First-principles data

With PW91, we obtain for a substitutional copper impurity at the lead site (site 3 of 3) in Pb6S5Se [P-3m1] (16.7% Cu-doped) a theoretical width of the largest electronic gap close to E_F of 0.687 eV and a theoretical HOMO-LUMO gap of 0.000 eV.
Calculations on a substitutional silver impurity at the mercury site (next to 1 S and 3 Te) in ordered HgS0.5Te0.5 [P3m1] (substituted fraction x = 1/18) with DFT-PBEsol yield a substitution energy of 0.29 eV.
With DFT (r2SCAN), we obtain for the (010) surface of TiNbMo2 [Imm2] (4.5 Å film) a WF of 4.37 eV.
With PBE+D3(BJ), we obtain for a 2D slab of ordered W0.5Mo0.5S2 [C2/m] (1 ML) a heat of formation of -0.90 eV/atom.
With SevenNet-l3i5 (machine-learned potential), we obtain for the ordered Mg0.75Zn0.25O(110) surface [P4/mmm] (t_film = 8.5 Å) a specific surface energy of 0.77 J/m².
Calculations on orthorhombic Ba2SiO4 with hybrid DFT (HSE06) yield a theoretical width of the largest electronic gap close to E_F of 6.465 eV and a theoretical HOMO-LUMO gap of 6.465 eV.
With PET-OMat-S (machine-learned potential), we obtain for a substitutional gallium impurity at the cadmium site in spinel CdAl2O4 (substituted fraction x = 1/8) a substitution energy of -1.15 eV.
With DFT-PBEsol, we obtain for a neutral He interstitial in Rh3Si2 [P-3m1] (under -1% of biaxial strain in the (0001) plane, 30-atom cell) a maximum atomic displacement in the host lattice of 0.040 Å.
Calculations on Al3InN4 [Pmmm] with DFT (LDA) yield a maximum phonon frequency at Γ (simulation cell) of 744.7 1/cm.
With r²SCAN+D3(BJ)-ATM, we obtain for the ordered NbAs0.5P0.5(010) surface [Imm2] (t_film = 15.3 Å) a specific surface energy of 2.90 J/m².
With DFT (r2SCAN), we obtain for the Hf2WTiC4(010) surface [C2/m] (t_film = 7.9 Å) a density of states N(E) averaged over approximately E_F ± 0.2 eV of 0.282 states/eV per atom.
With DFT (LDA), we obtain for the (11-20) surface of TiS [P-6m2] (8.0 Å film) an average nearest-neighbor distance ⟨d_NN⟩ of 2.388 Å, a separation of the film's two opposite outermost atomic planes of 6.671 Å and a closest atom–atom distance of 2.364 Å.
With DFT-PBEsol, we obtain for the (100) surface of LiBiSeTe [Pmn21] (6.7 Å film) a theoretical E_g^dir of 0.745 eV.
With DFT-PBEsol, we obtain for the Y2Al3As2(001) surface [C2/m] (t_film = 7.0 Å) a WF of 3.53 eV.
With PBE0+D4, we obtain for a neutral Mg vacancy (site 3 of 4) in MgZnO2 [Cm] (32-atom cell) a theoretical width of the largest electronic gap close to E_F of 2.184 eV, a theoretical HOMO-LUMO gap of 1.089 eV, a total spin moment m_s of the cell of 2 Bohr magnetons and a highest spin magnetic moment among all atomic sites of 0.543 Bohr magnetons. As measured, Mg0.5Zn0.5O (alloy) has a band gap of 4.5 eV (film).
With PBE+D3(BJ), we obtain for Li3Ga2AlS5O [Cm] (remark: doubtful: it includes the strain energy of another functional's geometry) a heat of formation of -1.26 eV/atom.
Calculations on MnVInB2 [C2/m] with DFT-PBEsol yield a mean bond length at the Mn site for 6-fold coordination of 2.174 Å and a mean bond length at the V site for 6-fold coordination of 2.194 Å.
With DFT (r2SCAN), we obtain for the Pt3Ag2(001) surface [C2/m] (t_film = 4.5 Å) a specific surface energy of 1.38 J/m².
With MACE-MPA-0 (machine-learned potential), we obtain for YMn6SnGe5 [P-6m2] a Hill shear modulus of 77.68 GPa, an E_VRH of 186.2 GPa, a maximum phonon frequency at Γ (simulation cell) of 282.3 1/cm, a ΔE_mix vs. P6/mmm YMn6Sn6 and P6/mmm YMn6Ge6 of 14.58 meV atom⁻¹, a ν_VRH of 0.199 and a polycrystalline longitudinal elastic wave velocity v_l of 5.235 km s⁻¹.
Calculations on the FeCoNi(010) surface [Imm2] (t_film = 5.2 Å) with MACE-MPA-0 (machine-learned potential) yield a specific surface energy of 2.40 J/m².
With DFT (LDA), we obtain for ordered ZnTe0.75Se0.25 [Amm2] an electron effective mass m* of 0.10 m0.
Calculations on the MnHgSeTe(11-20) surface [P3m1] (t_film = 6.6 Å) with DFT-PBEsol (remark: not the ground state) yield a specific surface energy of 0.28 J/m².
Calculations on a neutral H interstitial in GeSi3 [P3m1] (48-atom cell) with DFT (LDA) yield a theoretical HOMO-LUMO gap of 0.000 eV.
Calculations on C substituting for N in ZrN [Cmcm] (under -1.5% of biaxial strain in the (11-20) plane, 6.25% C) with DFT-PBEsol yield a density of states N(E) averaged over approximately E_F ± 0.4 eV of 0.249 states/eV per atom.